Computed values

Q: What does ωB97M-V//ωB97X-D3(BJ) give for the gas-phase dissociation MnH⁻ → Mn + H⁻ (remark: not checked against measurements)?
A: The dissociation energy (T = 0 K) is 1.61 eV.

Task: estimate the ωB97M-V//ωB97X-D3(BJ) result for the gas-phase dissociation Mo(CO)5(PMe3)⁺ → Mo(CO)4(PMe3) + CO⁺ (remark: not checked against measurements; far from the other functionals).
Answer: dissociation energy (T = 0 K) 8.73 eV

Task: estimate the ωB97M-V//ωB97X-D3(BJ) result for gas-phase bond cleavage in SbH2⁻ yielding SbH + H⁻ (remark: not checked against measurements).
Answer: dissociation energy (T = 0 K) 3.18 eV

Q: What does ωB97M-V//ωB97X-D3(BJ) give for the gas-phase dissociation AlCl2(NMe2)⁺ → AlCl(NMe2) + Cl⁺ (remark: not checked against measurements)?
A: The dissociation energy (T = 0 K) is 9.77 eV.

Task: estimate the ωB97M-V//ωB97X-D3(BJ) result for Cl⁺ elimination from IrCl2(NH2)⁺ in vacuum to yield IrCl(NH2) (remark: not checked against measurements; includes a large, rough spin-orbit shift; a ground state's spin is unsure).
Answer: dissociation energy (T = 0 K) 7.40 eV

Task: estimate the ωB97M-V//ωB97X-D3(BJ) result for formation of the SiF3⁻ product ion from gas-phase SiF3(OAc)⁻ by OAc loss (remark: not checked against measurements).
Answer: dissociation energy (T = 0 K) 3.28 eV

Q: What does ωB97M-V//ωB97X-D3(BJ) give for the gas-phase dissociation Te(SiMe3)2⁻ → Te(SiMe3)⁻ + SiMe3 (remark: not checked against measurements; the ion is at best metastable)?
A: The dissociation energy (T = 0 K) is 0.44 eV.

Q: What does ωB97M-V//ωB97X-D3(BJ) give for the gas-phase dissociation InMeF2⁺ → InMeF + F⁺ (remark: not checked against measurements)?
A: The dissociation energy (T = 0 K) is 11.69 eV.

Q: What does ωB97M-V//ωB97X-D3(BJ) give for the gas-phase dissociation tmeda⁺ → CH3NCH2CH2N(CH3)2⁺ (rearranged) + CH3 (parent molecule: tetramethylethylenediamine) (remark: not checked against measurements)?
A: The dissociation energy (T = 0 K) is 0.87 eV.

Task: estimate the ωB97M-V//ωB97X-D3(BJ) result for the gas-phase dissociation GaH3(NCMe)⁺ → GaH3 + MeCN⁺ (NCMe: acetonitrile) (remark: not checked against measurements).
Answer: dissociation energy (T = 0 K) 3.75 eV

Q: What does ωB97M-V//ωB97X-D3(BJ) give for the gas-phase dissociation BMe2(O2CH)⁺ → BMe2⁺ + O2CH (remark: not checked against measurements)?
A: The dissociation energy (T = 0 K) is 1.83 eV.

Q: What does ωB97M-V//ωB97X-D3(BJ) give for the gas-phase dissociation TiH2F⁺ (rearranged) → TiHF + H⁺ (remark: not checked against measurements)?
A: The dissociation energy (T = 0 K) is 8.63 eV.